Calculated properties

| formula | symmetry | case | functional | remark | result |
|---|---|---|---|---|---|
| δ′-Ti$_2$N | - | - | DFT-LDA | - | N(E) within ~0.2 eV of E$_F$ 0.425 states/eV per atom |
| monoclinic ordered Sn$_{0.5}$Ge$_{0.25}$Si$_{0.25}$ | Pm, no. 6 | - | N12 | - | N(E) within ~0.2 eV of E$_F$ 0.070 states/eV per atom |
| cubic CoMnNbHf | F-43m, no. 216 | - | HSE06 hybrid DFT | - | N(E) within ~0.2 eV of E$_F$ 0.361 states/eV per atom; spin polarisation near the Fermi level 44.44 %; maximum site-projected spin moment 1.737 μ_B |
| tetragonal Zn$_2$AuMg$_3$ | P4/mmm, no. 123 | (110) surface, t$_{film}$ = 7.0 Å | BEEF-vdW | doubtful | N(E) within ~0.2 eV of E$_F$ 0.453 states/eV per atom |
| Sc4RhAu2Ag | R-3m | (11-20) surface, 7.1 Å film | r2SCAN meta-GGA | - | N(E) within ~0.2 eV of E$_F$ 0.682 states/eV per atom |
| trigonal Ga$_2$Zn$_2$YSr | P-3m1, no. 164 | (11-20) surface, t$_{film}$ = 4.4 Å | r2SCAN meta-GGA | doubtful | N(E) within ~0.2 eV of E$_F$ 0.621 states/eV per atom |
| orthorhombic Sn$_2$Al$_2$La$_3$ | Immm, no. 71 | (100) surface, t$_{film}$ = 8.8 Å | DFT (PBEsol) | - | N(E) within ~0.2 eV of E$_F$ 1.100 states/eV per atom |
| rhombohedral Al$_3$Co$_2$ | R-3m, no. 166 | (10-11) surface, t$_{film}$ = 7.1 Å | HSE06 hybrid DFT | - | N(E) within ~0.2 eV of E$_F$ 0.301 states/eV per atom; spin polarisation near the Fermi level -4.68 %; maximum site-projected spin moment 1.903 μ_B |
| cubic GaCo$_2$Ge | Fm-3m, no. 225 | - | r2SCAN meta-GGA | - | N(E) within ~0.2 eV of E$_F$ 0.326 states/eV per atom; mean magnitude of the group velocity on the Fermi surface 6.218 10⁵ m/s; spin polarisation near the Fermi level 22.20 %; maximum site-projected spin moment 0.783 μ_B |
| rhombohedral AgPdMgSr | R3m, no. 160 | (11-20) surface, t$_{film}$ = 9.2 Å | r2SCAN meta-GGA | doubtful | N(E) within ~0.2 eV of E$_F$ 0.445 states/eV per atom |
| tetragonal NiY$_2$N$_2$ | I4/mmm, no. 139 | (110) surface, t$_{film}$ = 9.7 Å | DFT-LDA | - | N(E) within ~0.2 eV of E$_F$ 0.194 states/eV per atom |
| tetragonal AuZr$_8$ | I4/mmm, no. 139 | (100) surface, t$_{film}$ = 14.3 Å | r2SCAN meta-GGA | - | N(E) within ~0.2 eV of E$_F$ 1.184 states/eV per atom |
| cubic W$_3$Nb | Fm-3m, no. 225 | (110) surface, t$_{film}$ = 4.5 Å | HSE12s+SOC | - | N(E) within ~0.2 eV of E$_F$ 0.681 states/eV per atom |
| rhombohedral CuNiSr$_2$ | R3m, no. 160 | (11-20) surface, t$_{film}$ = 8.3 Å | HISS | - | N(E) within ~0.2 eV of E$_F$ 0.531 states/eV per atom |
| LaZrAs | P4/nmm | (001) surface, 8.2 Å film | DFT (PBEsol) | - | N(E) within ~0.2 eV of E$_F$ 1.391 states/eV per atom |
| tetragonal FeMnYSi$_2$ | I-4m2, no. 119 | (100) surface, t$_{film}$ = 7.7 Å | r2SCAN meta-GGA | - | N(E) within ~0.2 eV of E$_F$ 0.504 states/eV per atom; spin polarisation near the Fermi level -3.00 %; maximum site-projected spin moment 3.447 μ_B |
| tetragonal Sn$_2$GaSb | I-42d, no. 122 | (110) surface, t$_{film}$ = 11.2 Å | DFT (PBEsol) | - | N(E) within ~0.2 eV of E$_F$ 0.172 states/eV per atom |
| hexagonal Al$_6$Zn$_2$Rh | P-62m, no. 189 | (10-10) surface, t$_{film}$ = 6.1 Å | DFT-LDA | - | N(E) within ~0.2 eV of E$_F$ 0.439 states/eV per atom |
| hexagonal InZnSc | P-62m, no. 189 | (10-10) surface, t$_{film}$ = 13.1 Å | HSE06 hybrid DFT | - | N(E) within ~0.2 eV of E$_F$ 0.473 states/eV per atom |
| tetragonal ZrY$_2$Sb$_3$ | I4/mmm, no. 139 | - | r2SCAN meta-GGA | - | N(E) within ~0.2 eV of E$_F$ 0.362 states/eV per atom |
| tetragonal Pd$_4$RuTi$_3$ | P4/mmm, no. 123 | (110) surface, t$_{film}$ = 9.0 Å | r2SCAN meta-GGA | - | N(E) within ~0.2 eV of E$_F$ 0.713 states/eV per atom |
| hexagonal Al$_3$FeZr$_3$Si$_2$ | P-62m, no. 189 | - | DFT (PBEsol) | - | N(E) within ~0.2 eV of E$_F$ 0.691 states/eV per atom; G$_{Hill}$ 86.22 GPa; Young's modulus E in the Hill approximation 214.5 GPa; C11 225.9 GPa; C12 90.37 GPa; C13 96.19 GPa |
| tetragonal SnTaTi | I4/mmm, no. 139 | (001) surface, t$_{film}$ = 21.9 Å | r2SCAN+SOC | - | N(E) within ~0.2 eV of E$_F$ 0.536 states/eV per atom |
| tetragonal Bi$_2$CoLa$_4$ | I4/mmm, no. 139 | (100) surface, t$_{film}$ = 12.4 Å | r2SCAN meta-GGA | - | N(E) within ~0.2 eV of E$_F$ 0.732 states/eV per atom |
| rhombohedral InMg$_2$N | R-3m, no. 166 | (11-20) surface, t$_{film}$ = 4.8 Å | HSE06 hybrid DFT | - | N(E) within ~0.2 eV of E$_F$ 0.254 states/eV per atom |
| hexagonal Ni$_3$GeSi | P-6m2, no. 187 | - | vdW-DF | - | N(E) within ~0.2 eV of E$_F$ 0.444 states/eV per atom |
| tetragonal Ga$_2$Zn$_2$Y | P4/nmm, no. 129 | (100) surface, t$_{film}$ = 6.1 Å | DFT (PBEsol) | doubtful: the cells may differ in a second way, such as a distortion that only some of them made, so their differences needn't come from the stated change | N(E) within ~0.2 eV of E$_F$ 0.346 states/eV per atom |
| Y2Pt6P | R-3m | (10-11) surface, 14.0 Å film | r2SCAN meta-GGA | - | N(E) within ~0.2 eV of E$_F$ 0.358 states/eV per atom |
| tetragonal MnHf$_4$ | I4/m, no. 87 | (110) surface, t$_{film}$ = 10.9 Å | MS-B86bl | - | N(E) within ~0.2 eV of E$_F$ 1.175 states/eV per atom |
| tetragonal Pd$_3$Pt | I4/mmm, no. 139 | - | mBEEF | - | N(E) within ~0.2 eV of E$_F$ 1.900 states/eV per atom; mean magnitude of the group velocity on the Fermi surface 2.679 10⁵ m/s |
| V3Mo2 | R-3m | (11-20) surface, 8.5 Å film | r2SCAN meta-GGA | - | N(E) within ~0.2 eV of E$_F$ 1.050 states/eV per atom |
| trigonal InZn$_2$Sb$_2$ | P-3m1, no. 164 | (11-20) surface, t$_{film}$ = 4.3 Å | HSE06 hybrid DFT | - | N(E) within ~0.2 eV of E$_F$ 0.311 states/eV per atom |